Calculated properties

We ran GW (G₀W₀@PBE) on hexagonal GeO2 (4.5 GPa) and found that its computed band gap is 5.94 eV. Experiment gives GeO2 (hexagonal, quartz type, P3121) at ambient pressure a band gap of 6.6 eV. We ran revPBE on cuprite Cu2O (shear strain of +4.5% between the [001] and [110] directions) and found that its computed band gap is 0.35 eV. In experiments on unstrained Cu2O (Pn-3m), the band gap is 2.02 eV.